HSE06 on r2SCAN+rVV10 geometries gives polar orthorhombic (Pca21) HfO2 (clamped to the polar phase's (111) plane at +2% biaxial strain, in its own lowest orientation) (remark: not checked against measurements) a highest occupied state relative to that of the polar Pca2_1 film (anion alignment) of 0.00 eV and a ΔE_CBM vs polar Pca21 film (anion alignment) of 0.00 eV.
HSE06 on r2SCAN+rVV10 geometries gives polar orthorhombic (Pca21) Hf₀.₅Zr₀.₅O₂ with Mg on 3.12% of the cation sites and compensating vacancies on 1.56% of the O sites (lattice-matched to the polar phase's (111) plane under 0% biaxial strain, own minimum-energy orientation, cation disorder from a single Zr₁₆Hf₁₅MgO₆₃ SQS) (remark: not checked against measurements) a highest occupied state relative to that of the polar Pca2_1 film (anion alignment) of 0.00 eV and a ΔE_CBM vs polar Pca21 film (anion alignment) of 0.00 eV.
HSE06 on r2SCAN+rVV10 geometries gives Ce-alloyed polar Pca2₁ Hf₀.₅Zr₀.₅O₂ with Ce on 6.25% of cation sites (lattice-matched to the polar phase's (001) plane under -2% biaxial strain, own minimum-energy orientation, cation disorder from a single Hf₁₅Zr₁₅Ce₂O₆₄ SQS) (remark: not checked against measurements) a highest occupied state relative to that of the polar Pca2_1 film (anion alignment) of -0.04 eV and a ΔE_CBM vs polar Pca21 film (anion alignment) of -0.14 eV.
HSE06 on r2SCAN+rVV10 geometries predicts that Ge-alloyed polar Pca2₁ ZrO₂ with Ge on 6.25% of cation sites (lattice-matched to the polar phase's (001) plane under +1% biaxial strain, own minimum-energy orientation, cation disorder from a single Zr₃₀Ge₂O₆₄ SQS) (remark: not checked against measurements) has a highest occupied state relative to that of the polar Pca2_1 film (anion alignment) of -0.01 eV and a ΔE_CBM vs polar Pca21 film (anion alignment) of -0.01 eV.
HSE06 on r2SCAN+rVV10 geometries predicts that antipolar orthorhombic (Pbca) HfO₂ doped with 6.25 cat.% Al, charge-compensated by oxygen vacancies on 1.56% of the O sites (lattice-matched to the polar phase's (111) plane under 0% biaxial strain, own minimum-energy orientation, cation disorder from a single Hf₃₀Al₂O₆₃ SQS) (remark: not checked against measurements) has a highest occupied state relative to that of the polar Pca2_1 film (anion alignment) of 0.08 eV and a ΔE_CBM vs polar Pca21 film (anion alignment) of 0.05 eV.
HSE06 on r2SCAN+rVV10 geometries predicts that P21/c HfO₂ with 3.12% of the cations replaced by Mg, charge-balanced by O vacancies at 1.56% site concentration (lattice-matched to the polar phase's (111) plane under -2% biaxial strain, own minimum-energy orientation, cation disorder from a single Hf₃₁MgO₆₃ SQS) (remark: not checked against measurements; the monoclinic phase is strongly distorted) has a highest occupied state relative to that of the polar Pca2_1 film (anion alignment) of 0.00 eV and a ΔE_CBM vs polar Pca21 film (anion alignment) of 0.25 eV.
HSE06 on r2SCAN+rVV10 geometries predicts that monoclinic (P21/c) Hf0.5Zr0.5O2 with Sc on 6.25% of the cation sites and compensating vacancies on 1.56% of the O sites (clamped to the polar phase's (111) plane at -2% biaxial strain, in its own lowest orientation, one quasi-random Hf15Zr15Sc2O63 cell) (remark: not checked against measurements; the monoclinic phase is strongly distorted) has a highest occupied state relative to that of the polar Pca2_1 film (anion alignment) of -0.06 eV and a ΔE_CBM vs polar Pca21 film (anion alignment) of 0.29 eV.
HSE06 on r2SCAN+rVV10 geometries predicts that m-phase Hf₀.₅Zr₀.₅O₂ with P21/c symmetry (lattice-matched to the polar phase's (111) plane under +1% biaxial strain, own minimum-energy orientation, cation disorder from a single Hf₁₆Zr₁₆O₆₄ SQS) (remark: not checked against measurements) has a highest occupied state relative to that of the polar Pca2_1 film (anion alignment) of -0.20 eV and a ΔE_CBM vs polar Pca21 film (anion alignment) of -0.19 eV.